DFT results

In2O3 in C2/m, no. 12, (100)-oriented surface, film 17.4 angstroms in thickness by r2SCAN+D3(BJ) (remark: doubtful: it includes the strain energy of another functional's geometry) => surface formation energy 1.14 J/m2
NbSnS4 in P-3m1, no. 164, Br-on-S substitution (next to 3 Nb), sublattice concentration 1/16 by DFT-PBEsol => DOS within ~0.4 eV of EF 0.316 states/eV per atom
Na3Y3Se5S in Cm by DFT-r2SCAN (remark: doubtful) => electron effective mass 0.53 mₑ
ZnSiPAs, (11-20) film, about 8 Å thick (on the ordered crystal's own axes) by DFT-PBE => lattice parameter a 6.751 Å, unit-cell edge length b 6.841 Å, average nearest-neighbour interatomic distance 2.321 Å, separation of the outermost nuclei along the surface normal 6.829 Å
orthorhombic CuS, (001)-oriented surface, film 21.9 angstroms in thickness by DFT-PBE => average nearest-neighbour interatomic distance 2.213 Å, film thickness (nucleus to nucleus) 19.13 Å, shortest interatomic contact 2.125 Å
K5Sr2As3 in I4/mmm, no. 139, (100)-oriented surface, film 8.1 angstroms in thickness by DFT-PBEsol => average nearest-neighbour interatomic distance 3.236 Å, film thickness (nucleus to nucleus) 6.346 Å, shortest interatomic contact 3.075 Å
Al3PAs2 in P3m1, no. 156, (11-20)-oriented surface, film 4.0 angstroms in thickness by DFT-PBE => valence band maximum below the vacuum level 5.76 eV
zircon (ZrSiO4), (110)-oriented surface, film 9.4 angstroms in thickness by MACE-MPA-0+D3(BJ) (machine-learned potential) => surface formation energy 1.45 J/m2
SnSiO4 in P21 by rSCAN => calculated bandgap energy 3.12 eV
LuCuS2 in P3m1, no. 156, (11-20)-oriented surface, film 5.7 angstroms in thickness by DFT-PBEsol => calculated minimum direct band gap 1.453 eV
3R-WS2 by r2SCAN+D3(BJ) => lattice parameter a 3.169 Å, c 18.59 Å, density 7.640 g/cm^3, average nearest-neighbour interatomic distance 2.404 Å, mean interlayer spacing ⟨d⟩ 6.197 Å; vs experiment: a = 3.16, c = 18.45 Å (3R), density 7.73 g/cm³ (3R)
Heusler LuCu2In in Fm-3m, no. 225, Zn-on-In substitution, sublattice concentration 1/8 by DFT-PBE => lattice parameter a 6.541 Å, mean dopant-site bond length (CN = 8) 2.738 Å, relative change in volume per atom -0.983 %
rock-salt YSb in Fm-3m, (001) surface, 12.2 Å film by DFT-PBEsol => work function 4.20 eV
scheelite-type NaO4I in I41/a, (001) surface, 8.5 Å film by PET-OMat-S (machine-learned potential) => surface formation energy 0.15 J/m2
Sb2Te3 in R-3m, no. 166, As-on-Te substitution (6-fold site), As doping level: 4.76% by PBE+D3(BJ) => lattice parameter a 4.244 Å, c 30.00 Å, mean dopant-site bond length (CN = 6) 2.958 Å, relative change in volume per atom -0.857 %
CeNi2B2C in I4/mmm, no. 139, (100)-oriented surface, film 5.4 angstroms in thickness by DFT-PBEsol => spin polarization near EF 49.13 %, largest on-site spin moment 0.670 μ_B
BaSrZrNbO6 in F-43m, no. 216, neutral Zr antisite on the Sr site, 40-atom cell, chemical potentials of the pure elements by PET-OMAD-S (machine-learned potential) => formation enthalpy 5.74 eV
NbWSSe3 in P3m1, As substituting for Se (site 3 of 6), 16.7% As by GFN1-xTB (tight binding) => DOS within ~0.4 eV of EF 0.803 states/eV per atom
CoCuSn2 in P-3m1, no. 164, (10-10)-oriented surface, film 13.8 angstroms in thickness by RPBE => DOS within ~0.2 eV of EF 0.691 states/eV per atom
LaYO3 in P3m1, no. 156, (11-20)-oriented surface, film 7.6 angstroms in thickness by PBE0@PBE => electron affinity 0.76 eV
Ga5AlN3P3 in P3m1, no. 156, neutral Ga antisite on the Al site, cell size N_atoms = 48 by r2SCAN+D3(BJ) => calculated ε(lowest unoccupied) − ε(highest occupied) 0.000 eV
MoSSe, 2D form by DFT-PBEsol => calculated max. energy gap near EF 1.609 eV, calculated ε(lowest unoccupied) − ε(highest occupied) 1.609 eV
YInSi2O7 in C2, no. 5 by DFT-PBE => lattice parameter a 6.820 Å, unit-cell edge length b 8.885 Å, c 4.763 Å, density 4.373 g/cm^3, average nearest-neighbour interatomic distance 1.747 Å, β angle of the conventional unit cell 101.8 degrees
Ba2AlNbO6 in P4/mmm, no. 123 by DFT-PBEsol => V/N 12.7 Å³/atom